Calculated properties

Calculations on rhombohedral ordered In0.5Al0.5As0.5Sb0.5 (R3m) (-0.5% axial strain in the [0001] direction) with PET-OMAD-S (machine-learned potential) yield an average volume per atom of 28.5 Å³ per atom. Calculations on HgZn7Se4S4 (Pm) (+1% biaxial strain in the (001) plane) with PBE yield an average volume per atom of 23.0 Å³ per atom. With PBE, we obtain for trigonal Al2C4Ta3Ti3 (P-3m1) an average volume per atom of 13.1 Å³ per atom. With PBEsol, we obtain for zinc-blende GaSb (F-43m) an average volume per atom of 28.5 Å³ per atom.